r²SCAN+U+rVV10 predicts that orthorhombic Fe10OF19 (#38) has a net magnetic moment μ of 0.03 μB per atom.
r2SCAN predicts that monoclinic magnesium orthovanadate (#12) has a formation energy with respect to competing phases of -24 meV/atom.
HSE06 with spin-orbit coupling predicts that tetragonal bismuth oxytelluride (#139) has a HSE06+SOC band gap of 0.06 eV and a signed inversion gap at the HSE06 level (positive if normal, negative if inverted) of 0.85 eV.
r²SCAN+U predicts that NaCuO (I4/mmm) has a B0 of 53 GPa.
r²SCAN+rVV10 gives In2AlN3 (Cmc21) a shear elastic modulus of 77 GPa and an elastic modulus (E) of 199 GPa.
the study of doping limits (r²SCAN, against HSE06's band edges) predicts that Tl2Cu2SnTe4 (Fmm2) has an n-type Fermi-level pinning position below the conduction band edge of 0.22 eV, a p-type doping limit relative to the valence band maximum of 0.37 eV and a lower of the n-type and p-type doping limits of 0.22 eV.
r2SCAN predicts that tetragonal HfCo4Ge2 (#136) has an energy cost of the most favourable interchange of two atoms of different species of 1.49 eV.
r2SCAN predicts that the (010) facet of monoclinic V2Cu (#11) has a surface energy of 2.40 J/m².